Calculated properties

With r2SCAN + T-matrix and Boltzmann transport, we obtain for lithium on the silicon site in β-silicon nitride (-3 charge state, 1 × 10²⁰ defects per cm³, excluding scattering by free carriers, isotropic average) (remark: this method missed its lab check on dopants that give free carriers; the defect's scattering is probably a little low; this method makes the pure crystal's conductivity far too high) an added thermal resistivity at 300 K of 4.5 m K/kW.